First-principles data

According to PBE-D4, SiO₂ (zeolite framework type AFI, T = 250 K, P = 1 bar) (CF₄ diluted to 10% in N₂) has a selectivity of 45.2. According to DFT-HSE06, trigonal K₂PdF₆ (P3̄m1) has a calculated least direct gap of 4.39 eV. At the DFT-r2SCAN level, YbNiAl (P-62m) shows a density of 8.18 g/cm³, an energy above competing phases of 33 meV/atom, a cohesive energy of 3.90 eV/atom and a states at Fermi level of 1.10 per eV per atom. At the DFT-r2SCAN level, orthorhombic perovskite ScAlO₃ shows a hole self-trapping energy of 0.44 eV and a depth of the self-trapped hole's level of 1.77 eV. At the r²SCAN+rVV10 level, the (116) surface of Cs2YbI2Cl2 (I4/mmm) (remark: may be polar) shows a surface energy of 0.39 J/m2. According to r²SCAN+rVV10, with faces that PET-OMat relaxed and DFT didn't, BaCd (Pm-3m) (face: (1 0 0)) has a formation energy of a 5 nm particle, from slabs that a learned potential alone relaxed of -0.242 eV per atom. At the PBEsol level, Ru: the Ru(0001) surface with 1 N, 1 O, 1 Ru and 1 H added, structure 6d55f4 shows an energy from the start of 0.22 eV. At the DFT-r2SCAN level, the (110) surface of Zr3Te (I-4) shows a surface energy of 1.31 J/m2.